First-principles data

Task: estimate the hybrid DFT (HSE06) result for the (001) surface of Hf5TaRu6 in Immm (20.3 Å film).
Answer: electronic DOS in a window of about ±0.2 eV centered on the Fermi energy 0.368 states/eV per atom

Q: What does OFR2 give for orthorhombic Nb5Mo in Cmmm?
A: The electronic DOS in a window of about ±0.2 eV centered on the Fermi energy is 1.173 states/eV per atom.

Task: estimate the DFT (r2SCAN) result for a (11-20) film of CaLa2Ir (slab thickness of about 8 Å, surface indexed in the ordered cell).
Answer: electronic DOS in a window of about ±0.2 eV centered on the Fermi energy 1.117 states/eV per atom

Q: What does hybrid DFT (HSE06) give for the (10-11) surface of In6Al7 in R-3m (4.8 Å film)?
A: The electronic DOS in a window of about ±0.2 eV centered on the Fermi energy is 0.475 states/eV per atom.

Task: estimate the DFT (r2SCAN) result for a tetragonal VPt4(101) slab in I4/m (9.8-Å-thick slab).
Answer: electronic DOS in a window of about ±0.2 eV centered on the Fermi energy 1.026 states/eV per atom

Task: estimate the DFT-PBEsol result for Ca2GaAl2 in C2/m.
Answer: electronic DOS in a window of about ±0.2 eV centered on the Fermi energy 0.476 states/eV per atom, G_H 30.49 GPa, isotropic Young's modulus in the Voigt–Reuss–Hill (VRH) scheme 75.58 GPa, ν_H 0.239, aggregate compressional wave velocity V_P 5.559 km s⁻¹ and transverse sound velocity v_t of the polycrystalline aggregate 3.254 km s⁻¹

Task: estimate the DFT (r2SCAN) result for monoclinic Rh2Pt5 in C2/m.
Answer: electronic DOS in a window of about ±0.2 eV centered on the Fermi energy 1.786 states/eV per atom

Q: What does DFT-PBEsol give for a (100) film of CeCu2Si2 (about 8 Å thick)?
A: The electronic DOS in a window of about ±0.2 eV centered on the Fermi energy is 2.216 states/eV per atom.

Task: estimate the r²SCAN+rVV10 result for a monoclinic MgNi6In5(100) slab in C2/m (13.1-Å-thick slab).
Answer: electronic DOS in a window of about ±0.2 eV centered on the Fermi energy 0.585 states/eV per atom

Task: estimate the rev-vdW-DF2 result for a (11-20) film of Y4PdCu2Zn (~7 Å thick ({110} of the parent cubic lattice)).
Answer: electronic DOS in a window of about ±0.2 eV centered on the Fermi energy 0.896 states/eV per atom

Task: estimate the HISS+SOC result for a (001) film of LaAuIn (about 12 Å thick, orientation given in the ordered crystal's axes, with calcium in place of the outermost lanthanum).
Answer: electronic DOS in a window of about ±0.2 eV centered on the Fermi energy 0.558 states/eV per atom

Q: What does hybrid DFT (HSE06) give for a (100) film of Zr2Sn (thickness: approx. 8 Å)?
A: The electronic DOS in a window of about ±0.2 eV centered on the Fermi energy is 0.945 states/eV per atom.